Simulation summary

Ta5Mo4Co (1 1 0) (space group P4/mmm), d_slab = 9.0 Å
functional: GGA-PBEsol
near-Fermi-level density of states (DOS, window half-width ≈ 0.2 eV): 0.841 states/eV per atom

Pd4Au4Ag, slab cut parallel to the (100) plane, film thickness ~8 Å, plane indexed on the ordered lattice, Li replacing the outermost Au atoms
functional: GGA-PBEsol
remark: doubtful
near-Fermi-level density of states (DOS, window half-width ≈ 0.2 eV): 0.644 states/eV per atom

SrLa4 (space group I4/mmm), (101) surface, 11.0 Å film
functional: optB88-vdW
remark: doubtful
near-Fermi-level density of states (DOS, window half-width ≈ 0.2 eV): 1.774 states/eV per atom

Sc2CuGe2 (0 1 0) (space group C2/m), d_slab = 6.0 Å
functional: HSE06
near-Fermi-level density of states (DOS, window half-width ≈ 0.2 eV): 0.451 states/eV per atom